With SCAN, we obtain for Ge2Te5 (C2/m, No. 12) a theoretical Eg (direct) of 0.358 eV. Calculations on Ca5Bi2O2 (P4/mmm, No. 123) with HSE06 yield a theoretical Eg (direct) of 1.359 eV and a median energy of optical excitations of 4.620 eV. With PBEsol, we obtain for double perovskite tricalcium tungstate a theoretical Eg (direct) of 3.377 eV. Calculations on C7H8O2Te (P-1, No. 2) (+1.5% uniaxial strain along [010], other dimensions held) with HSE06+D3 (remark: doubtful: a control may not isolate what it is meant to, or may not be quite as described) yield a theoretical Eg (direct) of 3.026 eV, a strain energy Es of 0.012 meV/atom and a uniaxial stress (+ tensile, − compressive) of 0.305 GPa. Calculations on C4H9NO3 (P2_12_12_1, No. 19) with LDA yield a theoretical Eg (direct) of 5.055 eV. With evGW@r²SCAN, we obtain for cesium lead iodide (Cmcm, No. 63) a theoretical Eg (direct) of 4.013 eV. With LDA, we obtain for PbCa3O4 (Pm-3m) a theoretical Eg (direct) of 1.045 eV. With LAK, we obtain for BaSrAgBi (F-43m) a theoretical Eg (direct) of 0.585 eV.